## YCoC (space group No. 131)
DFT-r2SCAN results
maximum on-site magnetic moment: 1.34 μ_B
magnetization: 0.00 T
abs(P(EF)): 0.0 %
E(lowest non-FM order) − E(FM): -70 meV per magnetic atom

## NbS2Cl2 (space group C2/m)
DFT-PBE results
ΔHf: -1.1 eV per atom

## VSbO₅ (space group No. 9)
r²SCAN+U results
net magnetization: 0.0 μB/atom

## CuTaS₃ (space group No. 11)
DFT-r2SCAN results
net magnetization: 0.0 μB/atom

## NaSb₃O₈ (space group No. 3)
DFT-r2SCAN results
ΔHf: -1.6 eV per atom

## KTiF3 (space group R-3m)
r²SCAN+U results
volume: 15 Å³ per atom

## barium sulfate (space group No. 2)
DFT-r2SCAN results
mass per unit volume: 4.52 g cm⁻³
cohesive energy Ec: 5.14 eV per atom
experiment: BaSO4 (Pnma): cohesive energy 2929 kJ/mol, or 5.06 eV per atom (298.15 K, enthalpy of atomisation at 298 K); BaSO4 (barite, Pnma): density 4.5 g/cm³ (pure)

## IrSeBr (space group No. 186)
DFT-HSE06 results
theoretical smallest direct band-gap energy Eg,dir: 2.35 eV